Simulation summary

When the (100) surface plane of Ta<sub>3</sub>Mo<sub>5</sub> intermetallic (space group I4/mmm, no. 139) (film thickness 4.5 Å) is calculated with DFT-PBEsol, the work function is 4.6 eV.
We ran DFT-r2SCAN on the (001) surface of Ba2PdGa2 (space group C2/m) (10.6 Å film) and found that its work function is 2.4 eV.
We ran DFT-r2SCAN on the (001) surface of SrIrSi (space group P213) (12.9 Å film) and found that its work function is 2.8 eV.
When the (0001) surface plane of Sc<sub>4</sub>HfAl<sub>2</sub> intermetallic (space group R-3m, no. 166) (film thickness 14.5 Å) is calculated with r2SCAN+SOC, the work function is 2.9 eV.
We ran TM on a two-dimensional structure of NbWS<sub>2</sub>Te<sub>2</sub> (space group Cm, no. 8) (2 layers thick) (remark: doubtful) and found that its work function is 5.0 eV.
We ran DFT (LDA) on the (100) surface plane of magnesium zirconium antimonide (MgZrSb) (space group P4/nmm, no. 129) (film thickness 10.8 Å) and found that its work function is 4.1 eV.
When the (110) surface plane of NbW<sub>3</sub>Mo<sub>2</sub> intermetallic (space group Imma, no. 74) (film thickness 6.1 Å) is calculated with rev-vdW-DF2, the work function is 4.0 eV.
When the (100) surface plane of titanium tantalum antimonide (TiTaSb) (space group I4/mmm, no. 139) (film thickness 8.0 Å) is calculated with DFT-HSE06, the work function is 4.2 eV.
When the (110) surface of CeSi2 (space group I41/amd) (10.0 Å film) is calculated with DFT-PBEsol, the work function is 3.7 eV.
When the (100) surface plane of ruthenium oxide (Ru<sub>2</sub>O<sub>5</sub>) (space group C2/m, no. 12) (film thickness 7.7 Å) is calculated with DFT (LDA), the work function is 5.8 eV.
When a slab cut parallel to the (110) plane of HfPtNiIn intermetallic (t ≈ 9 Å, outermost In atoms replaced with Ga) is calculated with rMS-RPBEl, the work function is 4.0 eV.
We ran DFT-HSE06 on the (110) surface of Rh3Pd (space group P4/mmm) (7.6 Å film) and found that its work function is 5.2 eV.
We ran DFT-HSE06 on the (010) surface of LaPdCuSn2 (space group P21/m) (8.9 Å film) and found that its work function is 4.1 eV.
When the (11-20) surface of FeCo2Ni (space group R3m) (6.2 Å film) is calculated with DFT-HSE06 (remark: doubtful: the run may have ended in a false, metastable or unconverged electronic or spin state), the work function is 4.1 eV.
We ran DFT-r2SCAN on the (101) surface plane of ordered Hf<sub>0.8</sub>Zr<sub>0.2</sub>Fe (space group P4/mmm, no. 123) (film thickness 9.1 Å) and found that its work function is 3.8 eV.
We ran DFT-r2SCAN on the (100) surface plane of lanthanum palladium telluride (LaPd<sub>6</sub>Te<sub>2</sub>) (space group I4mm, no. 107) (film thickness 4.1 Å) and found that its work function is 4.0 eV.
When the (10-10) surface plane of Ti<sub>3</sub>W<sub>3</sub>Al<sub>2</sub> intermetallic (space group R32, no. 155) (film thickness 6.1 Å) is calculated with DFT-PBEsol, the work function is 4.1 eV.
When the (001) surface of V5Se2S2 (space group C2/m) (12.9 Å film) is calculated with DFT-HSE06, the work function is 3.8 eV.
We ran optPBE-vdW on the (100) surface plane of cerium cobalt germanide (CeCoGe<sub>3</sub>) (space group I4mm, no. 107) (film thickness 8.5 Å) and found that its work function is 4.1 eV.
When the (101) surface plane of niobium gallium germanide (Nb<sub>4</sub>GaGe) (space group P4/mcc, no. 124) (film thickness 10.0 Å) is calculated with DFT-r2SCAN, the work function is 3.9 eV.
When the (110) surface of Ca4YIn5 (space group P4/mmm) (8.0 Å film) is calculated with DFT-PBEsol (remark: doubtful: the cells may differ in a second way, such as a distortion that only some of them made, so their differences needn't come from the stated change), the work function is 3.6 eV.
When the (001) surface of HfVGe (space group P4/nmm) (7.2 Å film) is calculated with MS0, the work function is 3.1 eV.
When a slab cut parallel to the (100) plane of lanthanum platinum telluride (La<sub>3</sub>PtTe<sub>2</sub>) (thickness t ≈ 9 Å (ordered-cell indices)) is calculated with DFT-PBEsol, the work function is 3.1 eV.
We ran HSEsol on a slab cut parallel to the (10-10) plane of VNi<sub>3</sub> intermetallic (t ≈ 8 Å, outermost Ni atoms replaced with Pd) and found that its work function is 5.1 eV.
We ran r2SCAN+SOC on the (111) surface of UGe3 (space group Pm-3m) (4.8 Å film) and found that its work function is 3.9 eV.
We ran DFT-PBEsol on the (010) surface plane of niobium vanadium carbide (NbVC) (space group C2/m, no. 12) (film thickness 6.0 Å) and found that its work function is 3.5 eV.
When a (110) film of HfTa2Mn3 (about 9 Å thick, with Re for the outermost Mn) is calculated with DFT-PBEsol, the work function is 4.9 eV.
We ran mBEEF on the (101) surface plane of platinum telluride (PtTe) (space group P4<sub>2</sub>/mmc, no. 131) (film thickness 6.8 Å) and found that its work function is 5.4 eV.
We ran BLYP on the (110) surface plane of half-Heusler YbPdBi (film thickness 11.7 Å) and found that its work function is 3.6 eV.
We ran DFT-PBEsol on the (110) surface plane of cobalt aluminum silicide (Co<sub>3</sub>Al<sub>2</sub>Si) (space group P4/mmm, no. 123) (film thickness 3.9 Å) and found that its work function is 4.9 eV.
We ran DFT-PBEsol on the (110) surface plane of TaMo intermetallic (space group I4/mmm, no. 139) (film thickness 14.4 Å) and found that its work function is 4.1 eV.
When the (11-20) surface plane of Mg<sub>3</sub>Y<sub>4</sub>Bi intermetallic (space group R-3m, no. 166) (film thickness 10.6 Å) is calculated with DFT-HSE06, the work function is 3.6 eV.